First-principles data

Substitutional B on the C site (B_C) (site 2 of 3) in Ti8C5 (R-3m) (on 1 of 10 sublattice sites) was studied in r2SCAN, where its substitution energy equals 1.33 eV.

Within LDA, substitutional Ga on the Ge site (Ga_Ge) in Sn7Ge (P-43m) (on 1 of 4 sublattice sites) (remark: doubtful) is found to have a substitution energy of -0.11 eV.

Within PBEsol, substitutional Si on the In site (Si_In) (site 3 of 4) in In4GaAlAs6 (P3m1) (on 1 of 12 sublattice sites) (remark: doubtful: it includes the strain energy of another functional's geometry) is found to have a substitution energy of 0.72 eV.

Sb substituting for Zn in ZnSiAs2 (R3m) (1 in 7) was studied in RPBE (remark: doubtful: it includes the strain energy of another functional's geometry), where its substitution energy equals 1.65 eV.

Within PET-OMAD-S (machine-learned potential), Sb at a substitutional site (Sb_Si) in Si-II (on 1 of 48 sublattice sites) is found to have a substitution energy of 0.79 eV.

Substitutional P on the Se site (P_Se) in MnSe (R-3m) (on 1 of 14 sublattice sites) was studied in PBEsol, where its substitution energy equals 0.60 eV.

Within PET-OMat-S (machine-learned potential), substitutional Ga on the Sn site (Ga_Sn) in a sheet of SnSe2 (on 1 of 12 sublattice sites) is found to have a substitution energy of 0.40 eV.

Substitutional Mn on the Ga site (Mn_Ga) in wurtzite GaN (on 1 of 18 sublattice sites) was studied in PBE, where its substitution energy equals 1.67 eV.